Cu3NbO4 in I-42m by r²SCAN -> magnitude of CQ(O) 0.719 MHz, highest nuclear quadrupole resonance frequency of oxygen 0.216 MHz
Tl3Mg2ZnF9 in P-3m1 by r²SCAN -> principal component of the electric field gradient at the magnesium site 0.02 ×10²¹ V/m², Mg-site field-gradient asymmetry parameter 0.00, magnitude of CQ(Mg) 0.094 MHz, highest nuclear quadrupole resonance frequency of magnesium 0.028 MHz, principal component of the electric field gradient at the zinc site -0.10 ×10²¹ V/m², Zn-site field-gradient asymmetry parameter 0.00